First-principles data

clean (110) surface of copper, reaction [C6H5N]H* + Hf(NMe2)4 → [C6H5N]Hf(NMe2)3* + HNMe2 (Hf(NMe2)4 = tetrakis(dimethylamido)hafnium) at a full inhibitor layer of aniline (bound by aniline → C6H6N* + ½ H2; 3.7 per nm²), slab cell with a surface area of 1.08 nm²
functional: r2SCAN+rVV10
remark: not checked against measurements; a lower path may exist; an unconfirmed saddle
apparent barrier (transition state vs. separated reactants): 1.11 eV
energy barrier with respect to the adsorbed state: 1.90 eV

amorphous HfO2 slab terminated by 6.7 F per nm², reaction F* + Hf(MeCp)2Me(OMe) → OMe* + Hf(MeCp)2MeF (Hf(MeCp)2Me(OMe) = methoxo(methyl)bis(methylcyclopentadienyl)hafnium), slab cell with a surface area of 1.19 nm²
functional: optB88-vdW//r2SCAN+rVV10
remark: not checked against measurements; one patch of a glass that a learned potential made; the slab has a lower form
ΔEr for forming the adsorbed products from the non-interacting reactants: -1.47 eV
ΔEr for non-interacting reactants going to non-interacting products: -0.21 eV
gaseous product desorption energy: 1.26 eV

Ru(0001), with a quarter layer of O in hcp hollows (2×2), reaction O-[C3H9Si]* + Hf(NMe2)4 → O-Hf(NMe2)3* + [C3H9Si]NMe2 (Hf(NMe2)4 = tetrakis(dimethylamido)hafnium) at a full inhibitor layer of (dimethylamino)trimethylsilane (bound by SiMe3(NMe2) → SiC3H9* + C2H6N*; 1.1 per nm²), 1.76 nm² cell, gas at 10 Pa
functional: transition-state theory on rev-vdW-DF2//r2SCAN+rVV10
remark: not checked against measurements; a higher saddle may lie on the way; an unconfirmed saddle; the separated products may be too high; with estimated vibrations
log10 of the net turnover frequency in s⁻¹ at 150 °C, neglecting competing reactions: -6.3
log10 of the net turnover frequency in s⁻¹ at 250 °C, neglecting competing reactions: -6.2
log10 of the net turnover frequency in s⁻¹ at 350 °C, neglecting competing reactions: -6.1

clean (110) surface of tungsten, reaction Ru(tmm)(CO)3 → C7H5O3Ru* + H* (by C-H scission; Ru(tmm)(CO)3 = tricarbonyl(trimethylenemethane)ruthenium) at a full inhibitor layer of butanethiol (bound by BuSH → C4H9S* + ½ H2; 6.1 per nm²), 10 Pa gas pressure, 1.48 nm² cell
functional: transition-state theory on r2SCAN+rVV10
remark: not checked against measurements; a structure isn't fully relaxed; from a constrained structure, not a true saddle; the final products' energy is unknown; with estimated vibrations
log10 of the net turnover frequency in s⁻¹ at 150 °C, neglecting competing reactions: -50.4
log10 of the net turnover frequency in s⁻¹ at 250 °C, neglecting competing reactions: -41.4
log10 of the net turnover frequency in s⁻¹ at 350 °C, neglecting competing reactions: -35.3